Task: estimate the r2SCAN meta-GGA result for the rhombohedral Ba₂Pd₂Sr (101̄1) surface (space group R3̄).
Answer: surface energy σ 0.43 J/m^2

Q: What does HSE06 hybrid DFT give for CaZn2As2 (space group P-3m1)?
A: The calculated bandgap energy is 1.28 eV.